compound; space group; system; functional; remark; result
elemental silicon (Si); -; nearest-neighbor B_Si–Crᵢ pair, charge 0, spin 5/2, about C3v symmetry, nucleus: B with 4 Si at 2.07 to 2.17 Å and 1 Cr at 2.25 Å, part of the defect, 2.25 Å from the atom with the most spin; r²SCAN on HSE06 geometries; -; "nuclear quadrupole coupling constant of ¹¹B -0.67 MHz; spin density integrated over the atom's Voronoi cell 0.077 electrons"
InGaZnO₄ in a low-density amorphous state at 4.75 g/cm³; -; "O atom (neighbours Ga at 1.91 Å (which has 3 O), Zn at 1.95 Å (3 O), Zn at 1.97 Å (4 O), In at 2.35 Å (5 O); 2.85 Å from the defect) at an O vacancy (charge +1; the missing O was bonded to 1 In, 2 Ga and 1 Zn; nearest metals Ga at 1.9 Å, Ga at 2.1 Å, In at 2.3 Å, Zn at 2.5 Å and Ga at 2.9 Å)"; r2SCAN; "not checked against measurements; a learned potential made the glass; this form is never the stable one in HSE06"; "A_iso(¹⁷O) -96.0 MHz; smallest-magnitude ¹⁷O A-tensor principal component -89.0 MHz; principal value of A(¹⁷O) with the second-largest magnitude -89.0 MHz; ¹⁷O hyperfine principal value (largest in magnitude) -111 MHz"
antipolar Pbca phase of HfO₂; -; epitaxially strained to the (101) plane of the polar phase at 0% biaxial strain, in its own lowest-energy orientation; r²SCAN+rVV10; -; "V per cation 33.00 Å^3; mean biaxial stress (tension positive) 1.3 GPa"
aqueous-phase addition reaction [MoO₂(PO₄)(OH)(H₂O)]²⁻ + H₃PO₄ → [MoO₂(HPO₄)(H₂PO₄)(OH)(H₂O)]²⁻; -; ligand, in any protonation state: phosphate; PBE0-D3(BJ)/SMD//B3LYP-D4 with 12 explicit outer waters; not checked against measurements, and ωB97M-V/SMD's mean absolute error on binding constants is 1.8 log units; log10 equilibrium constant (25 °C) 2.4
bare tungsten(110); -; "reaction Hf(OiPr)4 → Hf(OiPr)3* + OiPr* (Hf(OiPr)4 = tetraisopropoxohafnium) at a full inhibitor layer of bis(dimethylamino)dimethylsilane (bound by SiMe2(NMe2)2 → SiC4H12N* + C2H6N*; 1.3 per nm²), less one molecule per cell,, surface cell area 1.48 nm², p = 10 Pa"; transition-state theory on optB88-vdW//r²SCAN+rVV10; "not checked against measurements; the product can fall back, so it assumes a further step that takes 1 s; with estimated vibrations"; "log10 of the site-normalised net rate (s⁻¹) at 150 °C, parallel reactions not considered -3.9; log10 of the site-normalised net rate (s⁻¹) at 250 °C, parallel reactions not considered -3.1; log10 of the site-normalised net rate (s⁻¹) at 350 °C, parallel reactions not considered -2.6"
SiC; F-43m; P on Si's site at the perfect screw dislocation, Burgers vector 1/2⟨110⟩, line along ⟨110⟩, core structure: glide set, reconstructed with a double period, one defect per 12.3 Å of line; HSE06 on r²SCAN geometries; the same calculation in r2SCAN missed its lab check in Si; "dislocation binding energy for a Fermi level 0.49 eV above the valence band maximum, positive if attractive 0.49 eV; dislocation binding energy for a Fermi level 2.23 eV above the valence band maximum, positive if attractive 0.49 eV"
single Cu atom adsorbed on a pseudomorphic Al bilayer on Ru(0001); -; -; r²SCAN+rVV10; the added element's arrangement is assumed; "nearest-neighbour distance to Al at the saddle point for the most facile hop 2.34 Å; perpendicular height at the transition state for the most favourable hop, referenced to the clean surface's highest atom 1.67 Å; abs(μ_spin) on the adatom (Hirshfeld, easiest-hop saddle) 0.00 μ_B"
the reaction CH3NCH2CH* → CH3N* + CH2CH* on Ni/Si-terminated NiSi(111); -; -; harmonic transition-state theory on RPBE//rev-vdW-DF2; -; "log10 of the forward rate constant in s⁻¹ at 200 °C -1.6; log10 of the forward rate constant in s⁻¹ at 300 °C 1.0; log10 of the forward rate constant in s⁻¹ at 400 °C 2.8; log10 of the reverse rate coefficient in s⁻¹ per surface site at 300 °C, for unit coverages of the reacting species -4.0"
single Mo adatom on Cu(100) with Mg in a quarter of its top layer; -; -; r²SCAN+rVV10; "this method missed its lab check on metal adatoms; the adatom is metastable, as it's lower once it enters or rearranges the surface; the added element's arrangement is assumed"; E_ads (vs. isolated atom, negative = bound) -2.544 eV
ZrO₂ in the monoclinic P21/c structure, Y content 6.25% of cation sites, oxygen-vacancy content 1.56% compensating and 3.12% uncompensated, per oxygen site; -; stress-free, Zr₃₀Y₂O₆₁ SQS supercell, one configuration; r²SCAN+rVV10; -; "density ρ 5.707 g/cm^3; effective infrared-active mode frequency 350 cm^-1"
YNi₄As₂ (yttrium nickel arsenide); #136; crystal structure from r2SCAN; r²SCAN + Boltzmann transport with a constant mean free path; not checked against measurements; "Δρ⊥/ρ0 (orbital, averaged over three axes, Bλ = 100 T·nm) 3.3 %; Δρ⊥/ρ0 (orbital, averaged over three axes, Bλ = 1000 T·nm) 58 %; orbital Δρ∥/ρ0 averaged over three axes at Bℓ = 100 T·nm 1.7 %; orbital Δρ∥/ρ0 averaged over three axes at Bℓ = 1000 T·nm 24 %"
zinc-blende InP; F-43m; Ir on In's site, net spin 1 μB at charge +1 and 2 μB at charge 0; HISS; "the spin is unsure; this method missed its lab check"; "(1+/0) level relative to the valence band maximum 0.75 eV; (1+/0) level's depth below the conduction band minimum 0.98 eV"
gaseous BI2⁺; -; singlet, cation of: boron diiodide; ωB97X-D3(BJ); -; "harmonic frequency ω_1 (of 4 modes, lowest first) 234 cm^-1; harmonic frequency ω_2 (of 4 modes, lowest first) 235 cm^-1; harmonic frequency ω_3 (of 4 modes, lowest first) 236 cm^-1; harmonic frequency ω_4 (of 4 modes, lowest first) 1121 cm^-1"
bond scission of adsorbed CH₃NH₂ that gives CH₂NH₂* and H* on iridium (111); -; -; harmonic transition-state theory on rev-vdW-DF2; this method missed its lab check on barriers; "log10 of the forward rate constant in s⁻¹ at 200 °C 4.4; log10 of the forward rate constant in s⁻¹ at 300 °C 5.8; log10 of the forward rate constant in s⁻¹ at 400 °C 6.8; log10 of the reverse rate coefficient in s⁻¹ per surface site at 300 °C, for unit coverages of the reacting species 4.0; log10 of the reaction probability per gas-surface collision at 300 °C 0.0"
the reaction Ti(C6H6)2* → Ti(C6H6)* + C6H6* on Al-terminated Al3Ti(110); -; -; r²SCAN+rVV10//rev-vdW-DF2; "the same calculation in rev-vdW-DF2 missed its lab check; DFT didn't follow the whole path"; "intrinsic activation energy of the surface step, from the adsorbed reactant 0.62 eV; ETS − E(gas-phase reactant) -0.17 eV"
CF₂ on fluorinated cubic bixbyite Y₂O₃(111) with F_br at 3.1 nm⁻²; -; molecular adsorption, coverage 0.52 nm⁻²; rev-vdW-DF2//r²SCAN+rVV10; "not checked against measurements; at best metastable, as a reacted form is lower in r2SCAN+rVV10"; E_ads (negative for stable adsorption) -2.06 eV